Within rev-vdW-DF2, SiH3CH3 on the Si-terminated TiSi2(111) slab (Strukturbericht C54, initial I adatom density 5.9 per nm²) (periodic surface cell of 1.36 square nanometres) (remark: the layer has a lower arrangement that the search missed) is found to have a C–H bond distance in the adsorbate of 1.10 angstrom, a C–Si bond distance in the adsorbate of 1.88 angstrom and a d_max(Si-H) within the adsorbate of 1.50 angstrom.